Calculations on the tetragonal WSi2 (213) surface [#139] (axes: 3.2 × 3.2 × 7.9 Å) with RPBE//rev-vdW-DF2 (remark: not checked against measurements) yield a surface energy of 2.30 J/m². When Co (phase not stated) is measured, the mean surface energy is 2.282 J/m² (high temperature, printed temperature unit doubtful). Calculations on the hexagonal Co (11-26) surface [#194] (unreconstructed (0001) vicinal) with LDA on rescaled PBEsol geometries (remark: not checked against measurements) yield a surface energy of 3.33 J/m². Calculations on anatase TiO2 (112) (bulk I41/amd, free-standing slab, 6 cation layers) (surface excess of 1 O per 29 Å² on each side, as peroxo species) with PBEsol on r2SCAN+rVV10 geometries (remark: not checked against measurements) yield a surface energy (mean of both faces, relative to the crystal and free O2 at 0 K) of 0.99 J/m², an energy change from the bare film (per O added as a peroxide, taking up O2, negative if favorable) of 0.203 eV and a magnitude of the difference between its faces' vacuum levels of 0.01 eV. Calculations on a freestanding ZrO2 membrane with (-101) faces and 8 cation layers, derived from the monoclinic P21/c polymorph (1 O per face in a 35 Å² surface unit cell, each replaced with 2 F) with r2SCAN on r2SCAN+rVV10 geometries (remark: not checked against measurements) yield a surface energy (mean of both faces, relative to the crystal and free HF and H2O at 0 K) of 0.20 J/m², an energy relative to the bulk monoclinic (P21/c) phase and free HF and H2O at 0 K of 56.7 meV per cation, an energy change from the bare film (per O replaced by 2 F, taking up HF and giving off H2O, negative if favorable) of -2.783 eV and a magnitude of the difference between its faces' vacuum levels of 0.00 eV. With LDA on r2SCAN+rVV10 geometries, we obtain for an antipolar o-Hf0.5Zr0.5O2 (010) film (Pbca, freestanding, 6 cation layers thick) (Miller indices referred to a 10.0 × 5.2 × 5.1 Å cell, alternating Hf and Zr planes, under +3% biaxial strain, clean surfaces) (remark: not checked against measurements; it may have no barrier to the lower form; only metastable) a surface energy (mean of both faces, relative to the equally strained crystal) of 1.62 J/m², an energy relative to the bulk monoclinic (P21/c) phase without strain of 597.6 meV per cation and a magnitude of the difference between its faces' vacuum levels of 0.39 eV. Calculations on a t-HfO2 (101) slab in vacuum (P42/nmc, 4 cation layers) (pristine surface, indexed using lattice parameters 3.6, 3.6 and 5.2 Å) with one-shot HSE06 on r2SCAN+rVV10 orbitals and geometries (remark: not checked against measurements) yield a surface energy (mean of both faces) of 1.20 J/m², an energy relative to the bulk monoclinic (P21/c) phase of 574.1 meV per cation and an energy of the crystal that it was cut from relative to the bulk monoclinic (P21/c) phase of 155.5 meV per cation. Calculations on the (011) surface of TiSi [Pnma] (outer planes as cut: Si2/Ti2/Ti2/Si2 at depths of 0.0/0.8/1.5/2.3 Å, axes: 6.5 × 3.6 × 5.0 Å) with RPBE//rev-vdW-DF2 (remark: not checked against measurements) yield a surface energy of 1.91 J/m². With LDA on r2SCAN+rVV10 geometries, we obtain for an unsupported (100) nanosheet of 8 cation layers taken from cubic rock-salt MgO (Fm-3m) (in-plane lattice constants optimized, areas taken before relaxation, unpassivated) (remark: not checked against measurements) a surface energy (mean of both faces) of 1.12 J/m², an energy relative to the bulk rock salt (Fm-3m) phase of 152.8 meV per cation and a magnitude of the difference between its faces' vacuum levels of 0.00 eV. Calculations on the (3 -1 1) surface of Ir [Fm-3m] (unreconstructed, vicinal to (100)) with RPBE on rescaled PBEsol geometries (remark: not checked against measurements) yield a surface energy of 2.61 J/m². Calculations on the monoclinic CuAl (100) surface [#12] (outer planes as cut: Al/Cu/Cu/Al at depths of 0.0/0.9/1.0/1.9 Å, axes: 12.1 × 4.1 × 6.9 Å) with r2SCAN+rVV10//rev-vdW-DF2 (remark: not checked against measurements) yield a surface energy of 1.96 J/m². With RPBE on rescaled PBEsol geometries, we obtain for the hexagonal Ru (6-1-50) surface [#194] (unreconstructed stepped surface, (10-10) terraces with closely spaced top two planes, PBEsol minimum-energy edge termination with 7-fold coordinated Ru as its least coordinated atom) (remark: not checked against measurements) a surface energy of 2.90 J/m². Calculations on the hexagonal Pd2Si (10-11) surface [#189] (outer planes as cut: Si/Pd/Pd/Pd at depths of 0.0/0.2/0.7/1.0 Å) with r2SCAN+rVV10//rev-vdW-DF2 (remark: not checked against measurements) yield a surface energy (at mid-range chemical potentials) of 2.00 J/m². Calculations on the tetragonal Al3Ti (102) surface [#139] (axes: 3.8 × 3.8 × 8.6 Å) with RPBE//rev-vdW-DF2 (remark: not checked against measurements) yield a surface energy of 1.80 J/m². Calculations on the cubic TiN (100) surface [#225] (unreconstructed surface) with LDA on rescaled PBEsol geometries (remark: not checked against measurements) yield a surface energy of 1.71 J/m². In the lab, Ti (phase not stated) shows a mean surface energy of 1.69 J/m² (solid-vapor, at the melting point). Calculations on the hexagonal Ti (01-14) surface [#194] (unreconstructed (0001) vicinal) with PBEsol (remark: not checked against measurements) yield a surface energy of 2.24 J/m². Calculations on an isolated Al2O3(100) slab of 6 cation layers built from the θ phase (C2/m) (2×1 slab with H2O adsorbed on both sides, 1 per 33 Å² on each, indexed to a 11.8 × 2.9 × 5.6 Å cell) with LDA on r2SCAN+rVV10 geometries (remark: the same calculation in r2SCAN+rVV10 missed its lab check) yield a surface energy (mean of both faces, relative to the crystal and free H2O at 0 K) of 0.44 J/m² and an energy change from the bare film (per H2O taken up, negative if favorable) of -0.965 eV.